one Cr atom on substrate-free monolayer 1H-MoTe2 with one vacant Mo site, at its deepest site by r²SCAN+rVV10 => distance from the sheet's mid-plane 0.00 Å, Bader charge of Cr 0.86 e, Hirshfeld moment of Cr 2.42 μB, net spin moment 0 μB, shortest Cr-Te distance 2.68 Å
one Ir atom on a free-standing trigonal-prismatic (1H) WSe2 monolayer lacking one Se atom in the upper face and the Se atom directly beneath it, at the transition state for passing through by r²SCAN+rVV10 => distance from the sheet's mid-plane 0.08 Å, Bader charge of Ir -0.85 e, Hirshfeld moment of Ir 0.08 μB, net spin moment 1 μB, shortest Ir-W distance 2.31 Å, deformation energy of the sheet 4.42 eV
one Au atom on free-standing monolayer 1H-WS2 with two S vacancies, one in each face and as close as they can be, at the transition state for passing through by r²SCAN+rVV10 => distance from the sheet's mid-plane 0.00 Å, Bader charge of Au -0.68 e, Hirshfeld moment of Au 0.14 μB, net spin moment 1 μB, shortest Au-W distance 2.45 Å, deformation energy of the sheet 6.17 eV
one Pd atom on a free-standing trigonal-prismatic (1H) MoSe2 monolayer lacking one Se atom in the upper face and the Se atom directly beneath it, where it lands by r²SCAN+rVV10 (remark: this method missed its lab check) => distance from the sheet's mid-plane 2.05 Å
one Y atom on free-standing graphene with a six-atom hole (one ring) whose 6 rim atoms each carry one H, at the transition state for passing through by r²SCAN+rVV10 => distance from the sheet's mid-plane 0.02 Å, Bader charge of Y 1.57 e, Hirshfeld moment of Y 0.56 μB, net spin moment 1 μB, shortest Y-H distance 2.18 Å, shortest Y-C distance 2.38 Å
one Nb atom on free-standing pristine monolayer 1T-TiS2, where it lands by r²SCAN+rVV10 (remark: this method missed its lab check) => distance from the sheet's mid-plane 2.29 Å
single Ni atom on freestanding pristine monolayer 1H-MoTe2, at the transition state for passing through by r²SCAN+rVV10 => distance from the sheet's mid-plane 0.00 Å, Bader charge of Ni -0.20 e, Hirshfeld moment of Ni 0.00 μB, net spin moment 0 μB, shortest Ni-Mo distance 2.36 Å, shortest Ni-Te distance 2.69 Å
one Ne atom on free-standing monolayer 1H-WSe2 with two Se vacancies, one in each face and as close as they can be, in its physisorption well by r²SCAN+rVV10 => distance from the sheet's mid-plane 3.71 Å, lateral distance from the defect's centre 0.05 Å, Bader charge of Ne -0.02 e, shortest distance from the guest Ne to the sheet's W 4.03 Å, shortest distance from the guest Ne to the sheet's Se 3.73 Å, largest displacement of an atom of the sheet 0.00 Å
one Pb atom on free-standing graphene with a divacancy whose 4 rim atoms each carry one H, at the transition state for passing through by r²SCAN+rVV10 => distance from the sheet's mid-plane 0.00 Å, Bader charge of Pb 1.17 e, Hirshfeld moment of Pb 0.00 μB, net spin moment 0 μB, shortest Pb-C distance 2.30 Å, deformation energy of the sheet 5.66 eV
Sr atom adsorbed on divacancy-defective free-standing graphene, where it lands by r²SCAN+rVV10 (remark: this method missed its lab check) => distance from the sheet's mid-plane 1.93 Å
single potassium adatom on suspended monolayer TiS2 (1T polytype) without defects, where it lands by r²SCAN+rVV10 (remark: this method missed its lab check) => distance from the sheet's mid-plane 3.75 Å
one Nb adatom on free-standing graphene containing a V3 triple vacancy, where it lands by r²SCAN+rVV10 (remark: this method missed its lab check) => distance from the sheet's mid-plane 0.12 Å
one Mg atom on a free-standing trigonal-prismatic (1H) NbS2 monolayer lacking one S atom in the upper face and the S atom directly beneath it, where it lands by rev-vdW-DF2 (remark: the same calculation in r2SCAN+rVV10 missed its lab check) => distance from the sheet's mid-plane 2.27 Å
isolated Ti atom on substrate-free 1H-WSe2 single layer with two side-by-side through-thickness Se divacancies, at the transition state for passing through by r²SCAN+rVV10 => distance from the sheet's mid-plane 0.86 Å, Bader charge of Ti 1.20 e, Hirshfeld moment of Ti 0.00 μB, net spin moment 0 μB, shortest Ti-W distance 2.57 Å, shortest Ti-Se distance 2.58 Å
isolated In atom on a suspended pristine GaSe monolayer, at the transition state for passing through by r²SCAN+rVV10 => distance from the sheet's mid-plane 0.00 Å, Bader charge of In 0.41 e, Hirshfeld moment of In 0.25 μB, net spin moment 1 μB, shortest In-Se distance 2.70 Å, shortest In-Ga distance 2.71 Å
one Sc atom on free-standing pristine monolayer GaS, at its deepest site by r²SCAN+rVV10 (remark: a lower state that displaces an atom of the sheet isn't counted) => distance from the sheet's mid-plane 3.30 Å, Bader charge of Sc 1.60 e, Hirshfeld moment of Sc 0.23 μB, net spin moment 1 μB, shortest Sc-S distance 2.44 Å, shortest Sc-Ga distance 2.54 Å
one Re atom on a free-standing graphene membrane with a F-terminated nanopore made by removing one six-membered ring, with 6 rim atoms bearing one F each, at the transition state for passing through by r²SCAN+rVV10 => distance from the sheet's mid-plane 1.89 Å, Bader charge of Re 0.85 e, Hirshfeld moment of Re 4.05 μB, net spin moment 5 μB, shortest Re-C distance 2.02 Å, shortest Re-F distance 2.10 Å
isolated Ni atom on a suspended pristine GaSe monolayer, at its deepest site by r²SCAN+rVV10 => distance from the sheet's mid-plane 0.00 Å, Bader charge of Ni -0.11 e, Hirshfeld moment of Ni 0.00 μB, net spin moment 0 μB, shortest Ni-Se distance 2.43 Å, shortest Ni-Ga distance 2.52 Å
one Pt atom on free-standing pristine monolayer 1H-NbS2, at the transition state for passing through by rev-vdW-DF2 => distance from the sheet's mid-plane 1.16 Å, Bader charge of Pt -0.20 e, Hirshfeld moment of Pt 0.00 μB, net spin moment 0 μB, shortest Pt-S distance 2.30 Å, shortest Pt-Nb distance 2.58 Å
one S atom on free-standing graphene with a single C vacancy, where it lands by r²SCAN+rVV10 => distance from the sheet's mid-plane 0.94 Å, Bader charge of S 0.54 e, magnetic moment in the PAW sphere of S 0.00 μB, shortest distance from the guest S to the sheet's C 1.74 Å, largest displacement of an atom of the sheet 0.53 Å, net spin moment 0.00 μB
one Ta atom on a free-standing trigonal-prismatic (1H) NbS2 monolayer lacking one S atom in the upper face and the S atom directly beneath it, at its deepest site by rev-vdW-DF2 => distance from the sheet's mid-plane 0.45 Å, Bader charge of Ta 1.19 e, Hirshfeld moment of Ta 0.00 μB, net spin moment 0 μB, shortest Ta-S distance 2.38 Å, shortest Ta-Nb distance 2.74 Å
one Y atom on substrate-free monolayer 1H-TaS2 with one vacant Ta site, where it lands by rev-vdW-DF2 (remark: the same calculation in r2SCAN+rVV10 missed its lab check) => distance from the sheet's mid-plane 2.72 Å
one tin atom on an unsupported 1T-HfS2 monolayer with two sulfur vacancies, one on each side, at the closest possible distance, at the transition state for passing through by r²SCAN+rVV10 => distance from the sheet's mid-plane 0.00 Å, Bader charge of Sn -0.53 e, shortest Sn-Hf distance 2.65 Å, deformation energy of the sheet 1.93 eV
one K atom on substrate-free monolayer 1H-TaS2 with one vacant Ta site, at its deepest site by rev-vdW-DF2 => distance from the sheet's mid-plane 3.92 Å, Bader charge of K 0.87 e, Hirshfeld moment of K 0.00 μB, net spin moment 0 μB, shortest K-S distance 3.03 Å
single Pt atom on freestanding pristine monolayer 1H-MoSe2, where it lands by r²SCAN+rVV10 (remark: this method missed its lab check) => distance from the sheet's mid-plane 2.77 Å
one Cd atom adsorbed on free-standing monolayer h-BN with a six-atom (one-ring) hole whose 6 rim atoms are each capped by one H, at the transition state for passing through by r²SCAN+rVV10 => distance from the sheet's mid-plane 0.28 Å, Bader charge of Cd 0.15 e, Hirshfeld moment of Cd 0.00 μB, net spin moment 0 μB, shortest Cd-H distance 2.21 Å, deformation energy of the sheet 0.99 eV
isolated Cd atom on suspended pristine graphene, at the transition state for passing through by r²SCAN+rVV10 => distance from the sheet's mid-plane 0.18 Å, Bader charge of Cd 0.94 e, Hirshfeld moment of Cd 0.04 μB, net spin moment 0 μB, shortest Cd-C distance 2.02 Å, deformation energy of the sheet 13.79 eV
single Hf adatom on free-standing monolayer h-BN containing a B monovacancy with its 3 edge atoms substituted by O, where it lands by r²SCAN+rVV10 (remark: this method missed its lab check) => distance from the sheet's mid-plane 1.25 Å
free-standing h-BN monolayer with one B vacancy and one Na adatom, at 6% biaxial tensile strain, at the transition state for passing through by r²SCAN+rVV10 => distance from the sheet's mid-plane 0.00 Å, Bader charge of Na 0.83 e, Hirshfeld moment of Na 0.07 μB, net spin moment 2 μB, shortest Na-N distance 2.00 Å, deformation energy of the sheet 0.30 eV
one In adatom on free-standing graphene containing a V3 triple vacancy, at its deepest site by r²SCAN+rVV10 => distance from the sheet's mid-plane 0.16 Å, Bader charge of In 1.34 e, Hirshfeld moment of In 0.13 μB, net spin moment 3 μB, shortest In-C distance 2.03 Å
one Cs atom on a free-standing trigonal-prismatic (1H) TaS2 monolayer lacking one S atom in the upper face and the S atom directly beneath it, where it lands by rev-vdW-DF2 (remark: the same calculation in r2SCAN+rVV10 missed its lab check) => distance from the sheet's mid-plane 3.65 Å
single Ru atom on freestanding pristine monolayer 1H-MoS2, where it lands by r²SCAN+rVV10 (remark: this method missed its lab check) => distance from the sheet's mid-plane 2.70 Å